Computed values

crystal & space group & theory & volume [Å³/atom] \\
\hline
Ba2Pd12Sn7 & P-3 & DFT-r2SCAN & 20.5 \\
tetragonal Sr2Ag4Zn3In & P-4m2 & DFT-r2SCAN & 22.5 \\
Na2AgSrF8 & P-1 & DFT-r2SCAN & 14.0 \\
orthorhombic SrSc2Te4 & Pnma & r2SCAN+rVV10 & 30.6 \\